Computed values

[PBEsol] FrK2AgAu2Bi2 [C2/m] (remark: doubtful): hole effective mass (harmonic mean over directions) = 0.255 mₑ
[LDA] Al2Si2SO5 [Cm] (remark: doubtful): hole effective mass (harmonic mean over directions) = 1.998 mₑ
[r2SCAN+rVV10] FeBi2F8 [C2/m] (remark: doubtful): hole effective mass (harmonic mean over directions) = 7.000 mₑ
[r2SCAN] Cd3BPO7 [Cm] (remark: doubtful): hole effective mass (harmonic mean over directions) = 1.899 mₑ
[GFN1-xTB (tight binding)] Cu2ZnBr4 [P-42m] (remark: doubtful): hole effective mass (harmonic mean over directions) = 3.390 mₑ
[MS-B86bl] InAl4As3Sb2 [Imm2]: hole effective mass (harmonic mean over directions) = 0.216 mₑ
[N12] ScSiTe3 [P-31m]: hole effective mass (harmonic mean over directions) = 0.290 mₑ
[PBEsol] Zn3P2O8 [P-1]: hole effective mass (harmonic mean over directions) = 1.721 mₑ, median optical transition energy E_med = 10.76 eV
[LDA] Cd6TeS4Se [Cm] (remark: doubtful): hole effective mass (harmonic mean over directions) = 0.208 mₑ
[mBJ] In3AlP2Sb2 [Cmm2]: hole effective mass (harmonic mean over directions) = 0.192 mₑ
[PBEsol] Na2Sc2Ti3SnO12 [R3] (remark: doubtful): hole effective mass (harmonic mean over directions) = 4.073 mₑ
[rev-vdW-DF2] WMo2SSe5 [Cm], sheet, 2 layers: hole effective mass (harmonic mean over directions) = 1.428 mₑ